Calculated properties

formula & symmetry & system & method & remark & surface energy per unit area [J m-2] \\
\hline
CaAg₃Ga₂ & P6/mmm & (10-10) facet & DFT (r2SCAN) & - & 0.91 \\
La₂Hf₂O₇ pyrochlore & - & (110) facet & r2SCAN+rVV10 & - & 1.63 \\
ZrRhCu & P4/nmm & (001) facet & DFT (r2SCAN) & - & 1.54 \\
RaRhP & P2₁3 & (100) facet & DFT (r2SCAN) & - & 0.84 \\
Li2ZrTeO6 & R3 & (2-1-13) surface & DFT (r2SCAN) & - & 1.44 \\
SrDy₂O₄ & Fd-3m & (211) facet & DFT (r2SCAN) & may be polar & 1.41 \\
Ca₂LaZn & I4/mmm & (001) facet & r2SCAN+rVV10 & - & 0.62 \\
Tm₂In₃ & P4/m & (100) facet & DFT (r2SCAN) & - & 1.01 \\
LaInO & P4/nmm & (102) facet & r2SCAN+rVV10 & - & 0.78 \\
half-Heusler HfNiSn & F-43m & (331) surface, no spin & DFT (r2SCAN) & may be polar & 2.17 \\
CdHfO3 & Pnma & (010) surface & DFT (r2SCAN) & - & 1.27 \\
Ag₂HgSnSe₄ & Pmn2₁ & (110) facet & r2SCAN+rVV10 & - & 0.29 \\
Tb₅AgTl₄ & P4/mmm & (111) facet & DFT (r2SCAN) & - & 0.95 \\
Ba₃Cd₂Bi₂Sb₂ & C2/m & (001) facet & r2SCAN+rVV10 & - & 0.62 \\
SrLaGaO₄ & Cmcm & (021) facet & DFT (r2SCAN) & - & 1.18 \\
CaLaMnNbO₆ & Pc & (011) facet & r2SCAN+U & may be polar & 1.24 \\
Rh₂TaGa & Fm-3m & (111) facet & DFT (r2SCAN) & - & 1.62 \\
TiIr₃Al₂ & P-3m1 & (0001) facet & DFT (r2SCAN) & - & 1.85 \\
BaTa₂O₆ & P-31m & (10-11) facet & DFT (r2SCAN) & - & 0.70 \\
NiPtF6 & R-3 & (01-12) surface & DFT (r2SCAN) & - & 0.52 \\
Ga3AlP4 & I-42m & (110) surface & DFT (r2SCAN) & - & 0.95 \\
Tb₄TeS₃ & P6₃/mmc & (10-16) facet & r2SCAN+rVV10 & - & 1.09 \\
Sc3ZnC & Pm-3m & (310) surface & DFT (r2SCAN) & - & 1.59 \\
Sc4MgIn3 & Pmma & (001) surface & r2SCAN+rVV10 & - & 1.32 \\